Computed values

YAgS2 (space group P-421m); PBEsol; electron effective mass: 0.46 m_0
Ba3Sc3Ge2SbO14 (space group P321, trigonal); r2SCAN-L; electron effective mass: 0.69 m_0
InSbSTe2 (space group C2/m, monoclinic); HSE06+D3(BJ); electron effective mass: 0.26 m_0
RaGa2Br6 (space group R3, rhombohedral); rVV10; electron effective mass: 1.17 m_0
KRbLaYTe2S2 (space group P2/m, monoclinic); PBEsol (remark: doubtful); electron effective mass: 0.44 m_0
Cs2Mg2SnTe4 (space group C2/m); LDA (remark: doubtful); electron effective mass: 0.35 m_0
Mg2Cd3SSe4 (space group Imm2, orthorhombic); GLLB-SC; electron effective mass: 0.18 m_0
CaPbSO6 (space group P312, trigonal); HISS+SOC; electron effective mass: 0.50 m_0
Mg4SSe2Te (space group R3m, rhombohedral); r2SCAN; electron effective mass: 0.24 m_0
HfZrN2O (space group I4mm, tetragonal); PBEsol (remark: doubtful); electron effective mass: 0.32 m_0
ScInO3 (space group Pmn21, orthorhombic); r2SCAN+D3(BJ)-ATM; electron effective mass: 0.35 m_0
BiSbO4 (space group I41/a); PBEsol; electron effective mass: 0.74 m_0
Gd4O4SeS (space group C2/m, monoclinic); r2SCAN; electron effective mass: 0.99 m_0
CaZn3Te4 (space group Pm, monoclinic); r2SCAN+D3(BJ)-ATM; electron effective mass: 0.13 m_0
YNbO4 (yttrium orthoniobate) (space group I41/amd, tetragonal); r2SCAN+D3(BJ)-ATM; electron effective mass: 1.03 m_0
Cd4PbS3Se2 (space group Imm2, orthorhombic); r2SCAN; electron effective mass: 0.61 m_0